Computed values

| Compound | Space group | Method | Calculated band gap E_g [eV] |
|---|---|---|---|
| Mg3Pd4Zn2 | P-3m1, #164 | DFT-PBEsol | 0.00 |